Computed values

metathesis reaction ScH$_2$Cl + SiH$_4$ → ScH$_3$ + SiH$_3$Cl in the gas phase | collision-limit rate theory on ωB97M-V//ωB97X-D3(BJ) (remark: not checked against measurements; no saddle was found, and the real rate may be far lower) | log10 of an upper bound on the rate constant in cm³ molecule⁻¹ s⁻¹ (100 °C, high-pressure limit): -29.2 | log10 of an upper bound on the rate constant in cm³ molecule⁻¹ s⁻¹ (200 °C, high-pressure limit): -24.9 | log10 of an upper bound on the rate constant in cm³ molecule⁻¹ s⁻¹ (300 °C, high-pressure limit): -22.2 | log10 of an upper bound on the rate constant in cm³ molecule⁻¹ s⁻¹ (400 °C, high-pressure limit): -20.2
metathesis reaction MoH(O)$_2$Cl + BH$_3$ → MoH$_2$(O)$_2$ + BH$_2$Cl in the gas phase | collision-limit rate theory on CCSD(T)//ωB97X-D3(BJ) (remark: not checked against measurements; no saddle was found, and the real rate may be far lower; the pair may be trapped as a complex) | log10 of an upper bound on the rate constant in cm³ molecule⁻¹ s⁻¹ (100 °C, high-pressure limit): -17.0 | log10 of an upper bound on the rate constant in cm³ molecule⁻¹ s⁻¹ (200 °C, high-pressure limit): -15.3 | log10 of an upper bound on the rate constant in cm³ molecule⁻¹ s⁻¹ (300 °C, high-pressure limit): -14.2 | log10 of an upper bound on the rate constant in cm³ molecule⁻¹ s⁻¹ (400 °C, high-pressure limit): -13.4
gas-phase ligand exchange Ti(N(CH3)2)2Cl2 + BH3 → TiH(N(CH3)2)2Cl + BH2Cl | collision-limit rate theory on CCSD(T)//ωB97X-D3(BJ) (remark: not checked against measurements; no saddle was found, and the real rate may be far lower) | log10 of an upper bound on the rate constant in cm³ molecule⁻¹ s⁻¹ (100 °C, high-pressure limit): -22.4 | log10 of an upper bound on the rate constant in cm³ molecule⁻¹ s⁻¹ (200 °C, high-pressure limit): -19.4 | log10 of an upper bound on the rate constant in cm³ molecule⁻¹ s⁻¹ (300 °C, high-pressure limit): -17.4 | log10 of an upper bound on the rate constant in cm³ molecule⁻¹ s⁻¹ (400 °C, high-pressure limit): -16.1
metathesis reaction Ti(C$_2$H$_5$)F$_3$ + Zn(C$_2$H$_5$)$_2$ → Ti(C$_2$H$_5$)$_2$F$_2$ + Zn(C$_2$H$_5$)F in the gas phase | collision-limit rate theory on PBE0-D3(BJ)//ωB97X-D3(BJ) (remark: not checked against measurements; no saddle was found, and the real rate may be far lower) | log10 of an upper bound on the rate constant in cm³ molecule⁻¹ s⁻¹ (100 °C, high-pressure limit): -22.3 | log10 of an upper bound on the rate constant in cm³ molecule⁻¹ s⁻¹ (200 °C, high-pressure limit): -19.6 | log10 of an upper bound on the rate constant in cm³ molecule⁻¹ s⁻¹ (300 °C, high-pressure limit): -17.8 | log10 of an upper bound on the rate constant in cm³ molecule⁻¹ s⁻¹ (400 °C, high-pressure limit): -16.5
metathesis reaction MoH$_3$Cl$_2$ + BH$_3$ → MoH$_4$Cl + BH$_2$Cl in the gas phase | collision-limit rate theory on ωB97M-V//ωB97X-D3(BJ) (remark: not checked against measurements; no saddle was found, and the real rate may be far lower; the pair may lose H2 instead) | log10 of an upper bound on the rate constant in cm³ molecule⁻¹ s⁻¹ (100 °C, high-pressure limit): -16.0 | log10 of an upper bound on the rate constant in cm³ molecule⁻¹ s⁻¹ (200 °C, high-pressure limit): -14.4 | log10 of an upper bound on the rate constant in cm³ molecule⁻¹ s⁻¹ (300 °C, high-pressure limit): -13.3 | log10 of an upper bound on the rate constant in cm³ molecule⁻¹ s⁻¹ (400 °C, high-pressure limit): -12.6
gas-phase oxidative addition Ru(Me-amd)2(CO) + SiH2Cl2 → RuH(Me-amd)2(SiHCl2)(CO), Me-amd: N,N'-dimethylacetamidinate | collision theory for hard spheres 5 Å across (remark: not checked against measurements; no saddle was found, and the real rate may be far lower; may be far slower at low pressure) | log10 of an upper bound on the rate constant in cm³ molecule⁻¹ s⁻¹ (100 °C, high-pressure limit): -9.6 | log10 of an upper bound on the rate constant in cm³ molecule⁻¹ s⁻¹ (200 °C, high-pressure limit): -9.5 | log10 of an upper bound on the rate constant in cm³ molecule⁻¹ s⁻¹ (300 °C, high-pressure limit): -9.5 | log10 of an upper bound on the rate constant in cm³ molecule⁻¹ s⁻¹ (400 °C, high-pressure limit): -9.5
the gas-phase ligand exchange Hf(CH3)I3 + Al(CH3)3 → Hf(CH3)2I2 + Al(CH3)2I | collision-limit rate theory on CCSD(T)//ωB97X-D3(BJ) (remark: not checked against measurements; no saddle was found, and the real rate may be far lower) | log10 of an upper bound on the rate constant in cm³ molecule⁻¹ s⁻¹ (100 °C, high-pressure limit): -11.9 | log10 of an upper bound on the rate constant in cm³ molecule⁻¹ s⁻¹ (200 °C, high-pressure limit): -11.1 | log10 of an upper bound on the rate constant in cm³ molecule⁻¹ s⁻¹ (300 °C, high-pressure limit): -10.6 | log10 of an upper bound on the rate constant in cm³ molecule⁻¹ s⁻¹ (400 °C, high-pressure limit): -10.3
gas-phase formation of TiH$_4$ and HCl from TiH$_3$Cl and H$_2$ by protonolysis | collision-limit rate theory on r2SCAN-D4//ωB97X-D3(BJ) (remark: the same calculation in ωB97M-V missed its lab check on rates; no saddle was found, and the real rate may be far lower) | log10 of an upper bound on the rate constant in cm³ molecule⁻¹ s⁻¹ (100 °C, high-pressure limit): -39.1 | log10 of an upper bound on the rate constant in cm³ molecule⁻¹ s⁻¹ (200 °C, high-pressure limit): -32.7 | log10 of an upper bound on the rate constant in cm³ molecule⁻¹ s⁻¹ (300 °C, high-pressure limit): -28.5 | log10 of an upper bound on the rate constant in cm³ molecule⁻¹ s⁻¹ (400 °C, high-pressure limit): -25.6